Simulation summary

SrHfTeO6 in P312, neutral vacant oxygen site, O-rich by DFT (r2SCAN) → formation energy 3.5 eV